crystal  symmetry  case  functional  remark  result  observed
Ca2RhIn8  P4/mmm  neutral antisite Rh on the In sublattice (RhIn) (site 3 of 3), 33 atoms per supercell  hybrid DFT (HSE06)  -  average DOS within approximately ±0.4 eV of the Fermi level 0.354 states/eV per atom  -
Ti5Ga3  I4/mcm  (101) slab, 8.9 Å slab  DFT (r2SCAN)  -  specific surface energy 1.91 J/m²  -
HgS  P4_2/mnm  (100) slab, 14.3 Å slab  HSEsol+SOC  -  VBM depth below vacuum 6.09 eV  HgS (phase not stated): ionisation energy = 5.9 eV (photoelectric threshold)
Rb2KCoH6  Fm-3m  (110) surface, 5.9 Å film  r2SCAN+rVV10  -  electron affinity 1.08 eV  -
MoB  C2/c  Ru on the Mo site (RuMo), on 1 of 14 sublattice sites  r2SCAN+SOC  -  average DOS within approximately ±0.4 eV of the Fermi level 0.420 states/eV per atom  -
Zr2N2O  C2/m  (100) slab, 15.6 Å slab  SevenNet-0 (machine-learned potential)  -  specific surface energy 1.20 J/m²  -
MgLaPtGe2  I-4m2  neutral Ge vacancy (VGe), 25 atoms per supercell  DFT (r2SCAN)  -  average DOS within approximately ±0.4 eV of the Fermi level 0.373 states/eV per atom  -
InGa4As3Sb2  R3m  Ge on the Ga site (GeGa) (next to 3 As and 1 Sb), on 1 of 12 sublattice sites  DFT (r2SCAN)  -  substitution energy 1.38 eV  -
Sc4RhZnGa2  R-3m  neutral Ga vacancy (VGa), 32 atoms per supercell  hybrid DFT (HSE06)  -  average DOS within approximately ±0.4 eV of the Fermi level 0.440 states/eV per atom  -
Au7Ag2In2  C2/m  (110) slab, 6.2 Å slab  hybrid DFT (HSE06)  doubtful: the cells may differ in a second way, such as a distortion that only some of them made, so their differences needn't come from the stated change  WF 4.52 eV  -
Cs2MgFeC6N6  Fm-3m  Ga substituting for C, 1 in 12  MS-B86bl  -  calculated largest gap near EF 2.678 eV; calculated energy gap between occupied and unoccupied states 0.923 eV  -
HfZr3Ti2Ni2  I4mm  -  DFT (r2SCAN)  -  calculated density 7.680 g/cm³; mean nearest-neighbor separation 2.804 angstrom; lattice parameter a 4.459 angstrom; c 14.47 angstrom; average bond length from Hf to its 13 closest atoms 2.975 angstrom; average bond length from Zr to its 13 closest atoms 2.995 angstrom  -
Hf4GePN2  P-6m2  (11-20) slab, 6.6 Å slab  v2-sregTM  -  WF 3.84 eV  -
Mg2TiRh4In  P4/mmm  -  LDA (VWN)  -  average DOS within approximately ±0.4 eV of the Fermi level 0.288 states/eV per atom  -
Y6GeP2Se3  P-1  neutral P vacancy (VP), pure-element reservoirs, 36-atom supercell  PET-OMat-S (machine-learned potential)  -  ΔEf 4.00 eV  -
Fe2PtNi  I-4m2  (100) slab, 5.5 Å slab  DFT-PBEsol  -  mean nearest-neighbor separation 2.487 angstrom; slab thickness between the outermost nuclei 3.591 angstrom; minimum atomic pair distance r_min 2.439 angstrom  -
PbTe2  I4/mcm  Br on the Te site (BrTe), on 1 of 16 sublattice sites  DFT-PBEsol  -  substitution energy -0.53 eV  -
MgZrSb  I4/mmm  (001) slab, 7.4 Å slab  DFT-PBEsol  -  calculated electronic band gap 0.00 eV  -
CrIrAl2  Fm-3m  (110) slab, 4.2 Å slab  hybrid DFT (HSE06)  -  magnetization M 1.09 μB per atom  -
InGaGe2Te6  P312  -  r2SCAN+D3(BJ)  -  calculated electronic band gap 0.50 eV  -
V2NbMoTe8  Pmm2  neutral vanadium vacancy (Vac(V)) (site 2 of 2), 24 atoms per supercell  rVV10  -  average DOS within approximately ±0.4 eV of the Fermi level 0.680 states/eV per atom; largest atomic spin magnetic moment 0.000 μB  -
EuCdPb  P6_3mc  (11-20) slab, 5.0 Å slab  HSEsol  -  largest atomic spin magnetic moment 6.980 μB  -
WRuNiSi3  R3m  (11-20) slab, 5.8 Å slab  BEEF-vdW  doubtful: it includes the strain energy of another functional's geometry  specific surface energy 1.87 J/m²  -
TaMoS3Se  P-3m1  -  r2SCAN+rVV10  -  average DOS within approximately ±0.4 eV of the Fermi level 0.316 states/eV per atom  -
MgZn4Se4Te  Cm  (010) slab, 4.1 Å slab  DFT-PBEsol  -  VBM depth below vacuum 5.80 eV  -
Co2PtNi2  -  slab cut parallel to the (10-11) plane, roughly 9 angstroms thick, using the ordered phase's crystallographic axes  DFT-PBEsol  -  average DOS within approximately ±0.2 eV of the Fermi level 1.299 states/eV per atom; spin polarization ratio near the Fermi energy -71.90 %; largest atomic spin magnetic moment 1.971 μB  -
InAl5P2As4  P3m1  neutral In vacancy (VIn), 48 atoms per supercell  DFT (r2SCAN)  doubtful: the moment doesn't fit the electron count, so bands are partly filled on this k-mesh  total spin magnetic moment of the cell 1.223 μB; largest atomic spin magnetic moment 0.333 μB  -
Li3NdBi2  P-3m1  (10-10) surface, 4.0 Å film  rMS-RPBEl  -  average DOS within approximately ±0.2 eV of the Fermi level 0.791 states/eV per atom; largest atomic spin magnetic moment 2.967 μB  -
VSn2S5Se  Cm  two-dimensional crystal, thickness of 2 layers  rVV10  -  average DOS within approximately ±0.2 eV of the Fermi level 0.301 states/eV per atom; spin polarization ratio near the Fermi energy 70.55 %; largest atomic spin magnetic moment 0.997 μB  -
Ti5IrGa2  I4/mmm  Al substituting for Ga, 12.5% Al  DFT (r2SCAN)  -  lattice parameter a 4.540 angstrom; c 12.04 angstrom; mean dopant–neighbour distance over the 14 closest atoms 2.922 angstrom; ΔV_atom/V_atom 0.243 %  -
Fr4IrO4  C2/m  neutral Fr vacancy (VFr) (6-fold site), 36 atoms per supercell  DFT-PBEsol  not the ground state  largest atomic spin magnetic moment 1.167 μB  -
Ta5Mo2  C2/m  (001) slab, 14.3 Å slab  r2SCAN+SOC  -  average DOS within approximately ±0.2 eV of the Fermi level 0.814 states/eV per atom  -